PBEsol ΔSCF on r2SCAN+rVV10 geometries run on β-Si3N4(0001) surface with 6.0 NH2 and 6.0 NH groups per nm², Sn atom (in C6H18N3Sn; bonded to 3 N, and to N of the surface) of the adsorbed product of the step N-H* + Sn(NMe2)4 → N-Sn(NMe2)3* + HNMe2, θ = 0.67 nm⁻² (remark: not checked against measurements; the product may have lower forms) finished: core-level Sn 3d5/2 binding-energy shift (relative to Sn bonded to 4 N in gaseous Sn(NMe2)4) = -0.90 eV